Calculated properties

When the complex formed by Al incorporated on the Ti sublattice and Ga incorporated on the Ti sublattice (Al_{Ti}–Ga_{Ti}) in rutile TiO2 [P42/mnm] (charge -2, atom: Al with 6 O at 1.89 to 1.95 Å, part of the defect) is calculated with r2SCAN ΔSCF (remark: such values missed their lab check, which had only other elements), the Al 2p core-level binding energy shift relative to substitutional Al on the Ti site in charge state -1 is -0.05 eV, the initial-state Al 2p binding-energy shift with respect to the Al_Ti defect with charge -1 is -0.06 eV and the core-hole screening contribution to the Al 2p binding-energy shift with respect to substitutional Al_Ti with charge -1 is 0.01 eV.
When the band of the O-H stretch of OH bonded to Hf (one mode per cell) at the reacting site before the step O-H* + AlMe3 → O-AlMe2* + CH4 on hydroxylated (-111) face of monoclinic-phase HfO2 with singly coordinated OH at 2.3 nm⁻² and bridging OH at 2.3 nm⁻² (1.3 nm² surface cell) is calculated with rev-vdW-DF2, the average length of the stretching bonds is 0.972 Å.
We ran r2SCAN+rVV10//rev-vdW-DF2 on Si2H6(ads) → SiH3SiH2(ads) + H(ads) on iPr-dad-precovered (0.6 nm⁻²) Co/Si-terminated CoSi(100) (1.56 nm² cell, iPr-dad: 1,4-diisopropyl-1,4-diazabutadiene) (remark: not checked against measurements; it may split as it lands; the slab's lower magnetic state isn't used) and found that its reaction energy with each species adsorbed separately is -0.83 eV.
When C bound to the Si vacancy in hexagonal Pd2Si [P-62m] (lowest in energy of the symmetry-distinct Si sites) is calculated with RPBE on rescaled r2SCAN geometries (remark: not checked against measurements), the common logarithm of the vacancy content per matrix atom that puts half of the C in C–vacancy complexes at 100 °C is -6.6, the common logarithm of the vacancy content per matrix atom that puts half of the C in C–vacancy complexes at 400 °C is -4.3 and the common logarithm of the vacancy content per matrix atom that puts half of the C in C–vacancy complexes at 800 °C is -3.2.
We ran RPBE//r2SCAN+rVV10 on the reaction Zr* + F* + Zn(C2H5)2(g) → Zr(C2H5)* + ZnF(C2H5)(g) at a top Zr atom (originally bonded to 6 F; already out on the surface, 6.4 Å from its lattice site) on fluorinated monoclinic ZrO2(-111) surface at a F coverage of 18.0 nm⁻² (on a reconstructed surface, cell area 1.33 nm²) (remark: not checked against measurements; includes a rearrangement of the surface; the surface has many rebuilt forms, and lower ones may exist; the surface is metastable, as it has a lower form) and found that its ΔE of ligand uptake is 3.19 eV.
We ran RPBE//r2SCAN+rVV10 on I/Si(111), coverage 3.9 I nm⁻², adsorbed on the clean 2×2 adatom/rest-atom reconstruction (1.53 nm² supercell) (remark: a rebuilt layer, which a real surface needn't reach; r2SCAN+rVV10 missed its lab check on level shifts) and found that its vacuum potential energy step change from the unmodified surface, relative to the deep-slab potential is 0.25 eV.
We ran r2SCAN+rVV10 on the band of the antisymmetric Ti-O stretch of OH bonded to three Ti (mixed with the antisymmetric Ti-O stretch of O bonded to Mo and three Ti; 5 modes per cell) at the reacting site after the step O-H* + MoO2Cl2 → O-MoO2Cl* + HCl on TiN(111) with 1 ML O in the next-layer N positions and H on one third of the O (0.9 nm² surface cell) (remark: an idealized termination; the product may have lower forms) and found that its average length of the stretching bonds is 2.113 Å and its Cartesian harmonic force constant k coupling the two atoms along their bond is 3.5 eV/Å².
When the ligand transfer F* + AlCl(CH3)2 → Cl* + AlF(CH3)2, which hands Cl to a top Hf atom (originally bonded to 6 F) on HfOF2 in amorphous form (1.39 nm² supercell) is calculated with r2SCAN+rVV10 (remark: this method missed its lab check on barriers; a lower path may exist; one site of one small amorphous model; the barrier may be largely the molecule's release from another site), the intrinsic activation energy (relative to the adsorbed reactant) is 1.05 eV, the transition-state energy relative to the separated reactants is -0.96 eV, the E_a,rev (from the adsorbed products) is 1.21 eV and the overall activation energy with desorption included, taken as the largest climb from any state to a later one is 2.22 eV.
When the band of the antisymmetric Si-C stretch of CH3 bonded to Si (mixed with the rock of CH3 bonded to Si; one mode per cell) at the reacting site after the step O-H* + SiMe3(NMe2) → O-SiMe3* + HNMe2 on hydroxylated m-ZrO2(001) with 7.5 bridging OH/nm² (1.1 nm² surface cell) is calculated with r2SCAN+rVV10 (remark: the product may have lower forms), the average length of the stretching bonds is 1.867 Å, the Cartesian harmonic force constant k coupling the two atoms along their bond is 14.8 eV/Å² and the relative contribution of the named vibration to the band is 59 %.
We ran ωB97M-V//ωB97X-D3(BJ) on gaseous Zr(NMe2)3(OSiH3) (name: tris(dimethylamido)(siloxo)zirconium) (remark: not checked against measurements) and found that its vertical ionization energy is 7.96 eV and its adiabatic ionization energy is 7.08 eV.
We ran r2SCAN+rVV10//rev-vdW-DF2 on Hf(HCl)(NH2)Cl on Hf/N-terminated HfN(100) (remark: the same calculation in rev-vdW-DF2 missed its lab check; some starts fell apart, so it may be short-lived) and found that its formation energy relative to Hf(s), HCl(g), NH3(g) and H2(g) is -4.22 eV.
When RuCpEt(CO)2 adsorbed on bare θ-TaN(0001), ending in Ta (molecular adsorption, coverage 1.12 nm⁻²) is calculated with r2SCAN+rVV10 (remark: partly dissociated, with a bond stretched by over 18%; the surface is metastable, as it has a lower form; at best metastable, as a reacted form is lower in r2SCAN+rVV10), the energy cost of distorting the adsorbate from its free geometry to its adsorbed geometry is 11.15 eV, the adsorbate-surface interaction energy relative to the deformed fragments is -18.50 eV and the nonlocal vdW term of the adsorption energy is -1.34 eV.
We ran HSE06 hybrid DFT on a Si dangling bond (backed by two Si and one O) with added NH2 near the interface of La-doped HfO2/SiO2 on Si(001) (depth 0.4 Å in the Si, lower (001) face against SiO2, interface 4) (remark: one site in one model; shallow levels aren't counted; a lower structure may be missing; its depth differs with its charge) and found that its stable charge q for E_V ≤ E_F ≤ E_C of Si is 0.00 e.
When the aqueous cleavage of the Si-C bond of SiF3-CH2Si(OH)3 (a cluster model of SiC or SiCO) by HF2⁻ (3 further explicit waters, etchant at 1 mol/L, associative path) is calculated with LC-ωPBE-D3(BJ)/SMD//B3LYP-D4 (remark: this method missed its lab check), the Gibbs free energy of the reactant complex relative to the separated reactants at 25 °C is 12.5 kJ/mol, the first transition-state free energy with respect to infinitely separated reactants (silicon–fluorine bond formation and hydrogen transfer, 25 °C) is 22.6 kJ/mol, the free energy of intermediate 1 (adduct) at 25 °C with respect to the separated reactants is -5.3 kJ/mol, the G(TS2) − G(separated reactants) for the Si–F bond-forming and H-transfer step at 25 °C is 35.4 kJ/mol, the relative Gibbs energy of the adduct INT2 (25 °C, separated reactants as zero) is 18.8 kJ/mol and the Gibbs energy of the third transition state relative to the separated reactants (Si-C breaks and 3 H transfers, 25 °C) is 105.7 kJ/mol.
We ran r2SCAN+rVV10 on an O atom (in O3Ru; bonded to Ru, and to Ir of the surface; one of 2 alike) of the adsorbed product of the step RuO4 → RuO3* + O* on pristine Ir(111) (adsorption density 0.98 nm⁻²) (remark: the product may have lower forms) and found that its O–Ru bond length is 1.82 Å, its length of the O-Ir bond to the substrate is 1.99 Å and its z coordinate relative to the highest non-hydrogen atom of the slab without adsorbate is 2.0 Å.
We ran r2SCAN meta-GGA on O hopping between interstitial positions in hexagonal Ti3SiC2 [P63/mmc] (at rest O takes a site of C and pushes that atom out, at the highest saddle for diffusion within the (001) plane, O next to 1 Si and 1 Ti, host Si displaced off the lattice sites) and found that its shortest O-Si interatomic distance is 1.67 Å, its shortest O-Ti interatomic distance is 1.89 Å, its off-centre distance of oxygen from the closest ideal silicon site (vacated) is 0.91 Å and its O jump distance is 2.01 Å.
When the H interstitial (H_{i}) in cubic Al8SbAs7 [F-43m] (alloy with an ordered atomic arrangement) is calculated with DD-RSH-CAM (remark: a lower state may be missing; this method missed its lab check), the maximum stable charge state, q_max is 1 e and the lowest stable defect charge state is -1 e.
We ran r2SCAN meta-GGA on the [1-100] symmetric tilt grain boundary with (11-21) boundary plane in hcp Ti (elongated normal to the grain boundary at 0 K with transverse dimensions constrained, 36-site bicrystal of least width 5.1 Å, boundaries separated by 13 Å, 520 eV plane-wave cutoff, strain based on the clean bicrystal's length, positive values tensile) (remark: a lower structure of the boundary may exist; the cell's two boundaries interact; not fully relaxed) and found that its σ_n at ε = 36% is 12.3 GPa.
When the gas-phase oxidative addition Ru(cod)(CO)2 + H2O → RuH(cod)(OH)(CO)2 (cod: 1,5-cyclooctadiene) is calculated with PBE0-D3(BJ)//ωB97X-D3(BJ) (remark: the same calculation in ωB97M-V missed its lab check on transition metals' reaction enthalpies), the molar reaction enthalpy Δ_rH at T = 298 K is -10.3 kJ/mol.
When wurtzite AlN with Mg and Hf substituting for 25% and 25% of all cations, respectively, and confined to every second (0001) plane (σ = 0, Al24Mg12Hf12N48 cell, uniform +P → layered hexagonal → −P switching) is calculated with r2SCAN meta-GGA (remark: the same calculation in r2SCAN+rVV10 missed its lab check; real films switch at far lower fields), the E_c (intrinsic, max. path slope, forward) is 11.3 MV/cm and the theoretical intrinsic coercivity from the steepest slope of the polarization-reversal path, backward is 11.3 MV/cm.
We ran rev-vdW-DF2 on solid C6H18AsCl2NSi2 (SMILES C[Si](C)(C)N([As](Cl)Cl)[Si](C)(C)C) (2 formula units per primitive cell of the P-1 molecular crystal) (remark: this method missed its lab check on differences between like compounds; probably too high, as the crystal has no thermal expansion or disorder) and found that its molar entropy of sublimation at T = 298 K and p = 1 bar is 207 J/(mol K).
When the complex formed by Mg incorporated on the Al sublattice and N incorporated on the O sublattice (Mg_{Al}–N_{O}) in theta-Al2O3 (most stable configuration of each charge state) is calculated with HSE06 hybrid DFT (remark: not checked against measurements), the lowest eigenvalue of the elastic dipole tensor in charge state 0 (positive for lattice expansion) is -5.1 eV, the P_2 (q = 0), elastic dipole tensor eigenvalue with P_1 ≤ P_2 ≤ P_3 (positive for expansion) is 13.8 eV and the largest principal value of the elastic dipole tensor in charge state 0 (positive for lattice expansion) is 17.6 eV.
We ran PW6B95-D3(BJ)//ωB97X-D3(BJ) on the bimolecular gas-phase abstraction step CH3 + SiCl(CH3)3 → CH4 + SiCl(CH2)(CH3)2 (remark: the same calculation in ωB97M-V missed its lab check on activation energies) and found that its enthalpy of activation at 298 K (doublet pathway, from separated reactants) is 40.8 kJ/mol.
When SiO2 [P41212] (α-cristobalite structure, in tension along [100], other stresses relaxed) is calculated with r2SCAN meta-GGA, the minimum phonon frequency over q-points commensurate with a small supercell at a tensile strain of 36.7% (excluding acoustic modes at Γ, imaginary given as negative) is 2.75 THz.
We ran B2GP-PLYP-D3(BJ)//ωB97X-D3(BJ) on the gas-phase dissociative ionization e⁻ + Pt(vtms)(CO)2 → Pt(vtms)(CO)⁺ + CO + 2 e⁻ (vtms: vinyltrimethylsilane) (remark: not checked against measurements) and found that its thermochemical threshold E_th(0 K) is 9.57 eV.
We ran RPBE//rev-vdW-DF2 on the reaction NiCp(NO)* + H* → Ni(NO)* + CpH* on Ni/Si-terminated NiSi(111) precovered with 2.6 H per nm² (supercell area of 1.16 nm²) (remark: the layer rearranges into a higher form than its reference, and a lower one may exist; a lower path, on which other bonds change too, may exist; the clean surface's value is doubtful; only an estimate, as no saddle converged; further bonds break past the saddle) and found that its transition-state energy relative to that on the clean surface, both referenced to the gas phase is 1.69 eV.
When the gas-phase dissociative electron attachment e⁻ + RhCp(CO)(NCMe) → RhCp(NCMe)⁻ + CO (NCMe: acetonitrile) is calculated with r2SCAN-D4//ωB97X-D3(BJ) (remark: not checked against measurements), the thermochemical threshold E_th(0 K) is 0.81 eV.
When an O atom (neighbours Ga at 1.93 Å (which has 4 O), In at 2.16 Å (6 O), In at 2.18 Å (5 O), In at 2.41 Å (6 O)) in a-In–Ga–Zn–O with cation ratio In:Ga:Zn = 2:3:1 (sample 2, generated by quenching, no defect introduced, smeared by 1 eV, energy axis anchored to the peak position measured for ZnO) is calculated with LAK with a full core hole on r2SCAN geometries (remark: not checked against measurements; a learned potential made the glass), the maximum cross-section σ_max of the 1st of 2 O K-edge absorption peaks is 1.23 Mb and the cross section at the 2nd of 2 maxima in the O K-edge NEXAFS is 0.70 Mb.
We ran ωB97X-D3(BJ) on the gas-phase reaction HfCl3F + HF → HfCl2F2 + HCl and found that its entropy of the singlet transition state relative to the separated reactants at 298 K and 1 bar is -138.4 J/(mol K) and its ZPVE term in the enthalpy barrier for the singlet channel with respect to infinitely separated reactants is -3.5 kJ/mol.
We ran r2SCAN meta-GGA on an O atom (bonded to 4 Zn; 3.15 Å from the defect) at interstitial H (charge -1; as H on metal; nearest metals Zn at 1.6 Å, Zn at 1.7 Å, Zn at 3.1 Å, Zn at 3.5 Å and Ga at 3.5 Å) in gallium zinc oxide (amorphous, 1 Ga per 5 Zn) (remark: not checked against measurements; a learned potential made the glass; usually not the lowest form at this charge; includes a lasting rearrangement of the glass; without the cell's charged background, about 0.2 eV higher per unit of positive charge; with the core hole its sign may differ) and found that its initial-state contribution to the O 1s binding energy shift from the average over O atoms in the defect-free film is 0.34 eV and its initial-state O 1s core-level shift (CLS) from the same atom's binding energy in the pristine structure is -0.22 eV.
When a threefold-coordinated Ge atom with one dangling bond and three Ge neighbours, near the interface between SiO2 and Ge(001) (1.1 Å into the Ge from interface 2, total charge 0, reaction: Ge• + HF → Ge-F + H) is calculated with LC-ωPBE (remark: one path at one site in one model; not checked against measurements), the ΔE = E_final − E_initial is 1.54 eV.
When Nb_Ta substitutional defect in amorphous Ni50Ta50 (arithmetic mean over sites) is calculated with r2SCAN meta-GGA (remark: not checked against measurements; a learned potential made the glass; only 2 sites gave a value), the substitution energy relative to bulk Nb and bulk Ta is 0.03 eV.